PtSn2V2Se10 [No. 8], isolated sheet, number of layers: 2 by r²SCAN+rVV10 (remark: not the ground state; doubtful) → workfunction 5.9 eV